Computed values

rev-vdW-DF2 gives Ta(N(CH3)2)(NH3) adsorbed on N-terminated ε-TaN(10-11) (remark: this method missed its lab check) a formation energy (reference phases: Ta(s), CH4(g), NH3(g), H2(g)) of -0.12 eV.
DFT-r2SCAN gives an O vacancy near the interface of orthorhombic Hf0.5Zr0.5O2(100) on amorphous SiO2 (5.8 Å into the amorphous SiO2 from interface 2, at a site bonded to 2 Si, Fermi level at the VBM of orthorhombic Hf0.5Zr0.5O2, against O2 molecules) (remark: one site in one model; not checked against measurements) a formation energy, charge state +2 of 4.19 eV, a formation energy, charge state +1 of 4.61 eV and a formation energy, charge state 0 of 4.82 eV.
optB88-vdW//rev-vdW-DF2 gives Ru(OH)F4 adsorbed on Ru(0001) (remark: the same calculation in rev-vdW-DF2 missed its lab check) a formation energy (reference phases: Ru(s), HF(g), H2O(g), H2(g)) of -0.77 eV.
HISS gives F_i in a-In-Ga-Zn-O (In:Ga:Zn = 2:2:1) (fluoride site at q = -1, F–In bond lengths 2.16, 2.19 and 2.62 Å, E_F at the CBM, referenced to ½F2) (remark: a learned potential made the glass; not checked against measurements; one site in one model) a formation energy of the defect in the -1 charge state of -4.29 eV.
DFT-HSE06 gives vacant O site near the boundary between Al2O3 and Al0.25Ga0.75N(0001) (depth 1.7 Å in a-Al2O3 from interface 2 with the N face (000-1) of Al0.25Ga0.75N, site with 3 Al neighbours, E_F = E_V(Al0.25Ga0.75N), referenced to isolated O2 molecules) (remark: one site in one model; a lower structure may be missing; not checked against measurements) a formation energy, charge state +2 of 1.19 eV.
HISS predicts that substitutional F at the O site in a-InGaZnO with In:Ga:Zn = 1:1:2 (O site with bond lengths of 1.97, 2.07 Å (O–Zn) and 2.13, 2.29 Å (O–In) before defect formation, ε_F at the CBM, μ = ½E(F2) and ½E(O2)) (remark: a learned potential made the glass; not checked against measurements; one site in one model; the ion has left its site, so it's more like an interstitial near a neutral vacancy; includes a lasting rearrangement of the glass) has a formation energy of the defect in the -1 charge state of 0.20 eV.
rev-vdW-DF2 predicts that TiHBr3 adsorbed on Al-terminated Al3Ti(110) (remark: this method missed its lab check) has a reaction energy of formation from solid titanium, gaseous HBr and gaseous H2 of -5.97 eV.
DD-PBE0 gives an interstitial O2 molecule in amorphous In-Ga-Zn oxide (In:Ga:Zn = 2:3:1) (mean over sites beside voids, Fermi level at the conduction band minimum, against O2 gas) (remark: a learned potential made the glass; not checked against measurements, and a related check on crystals missed; without dispersion) a formation energy of the defect in the 0 charge state of 1.03 eV, a formation energy of the defect in the -1 charge state of 0.01 eV and a formation energy of the defect in the -2 charge state of -1.13 eV.
HISS predicts that an N vacancy near the interface of a SiO2 layer on the polar faces of GaN (3.9 Å into the GaN from interface 1, the Ga face, (0001), of GaN against SiO2, at a site bonded to 4 Ga, Fermi level at the VBM of GaN, against N2 molecules) (remark: one site in one model; not converged with the cell's size; not checked against measurements) has a formation energy, charge state +3 of -0.74 eV.
RPBE//rev-vdW-DF2 gives the CHCHCCHCHC/W(110) adsorption system (remark: the same calculation in rev-vdW-DF2 missed its lab check) a formation energy relative to CH4(g) and H2(g) of 5.78 eV.
RPBE//rev-vdW-DF2 predicts that SiClN(C(CH3)(NCH3))(CH3) adsorbed on Si-terminated CoSi2(111) (remark: the same calculation in rev-vdW-DF2 missed its lab check) has an E_f vs. CH4(g), NH3(g), SiH4(g), HCl(g) and H2(g) of 3.81 eV.
RPBE//rev-vdW-DF2 gives CH2NC(CH2)N(ads) on NiSi2(111) with Si termination (remark: the same calculation in rev-vdW-DF2 missed its lab check) a formation energy referenced to gas-phase CH4, NH3 and H2 of 5.67 eV.
DD-PBE0 gives interstitial F in amorphous In-Ga-Zn oxide (In:Ga:Zn = 2:1:1) (at a site where it rests at charge -1 as a fluoride ion, with F bonded to Zn at 1.96 Å, Zn at 2.03 Å, Fermi level at the conduction band minimum, against ½F2) (remark: a learned potential made the glass; not checked against measurements; one site in one model) a formation energy of the defect in the -1 charge state of -3.39 eV.
RPBE//rev-vdW-DF2 gives BH adsorbed on Rh(211) (remark: the same calculation in rev-vdW-DF2 missed its lab check) a formation energy relative to BH3(g) and H2(g) of -1.98 eV.
DFT-HSE06 predicts that Cl_i in a-In-Ga-Zn-O (In:Ga:Zn = 5:1:3) (at a site where it rests at charge -1 as a chloride ion, with Cl bonded to Zn at 2.49 Å, Zn at 2.72 Å, In at 2.74 Å, Fermi level at the conduction band minimum, against ½Cl2) (remark: a learned potential made the glass; not checked against measurements; one site in one model) has a formation energy of the defect in the -1 charge state of -0.14 eV.
DD-PBE0 predicts that fluorine interstitial (F_i) in amorphous In-Ga oxide with In:Ga = 2:1 (fluoride site at q = -1, F–In bond lengths 2.09, 2.40 and 2.41 Å, E_F at the CBM, referenced to ½F2) (remark: a learned potential made the glass; not checked against measurements; one site in one model; includes a lasting rearrangement of the glass) has a formation energy of the defect in the -1 charge state of -3.42 eV.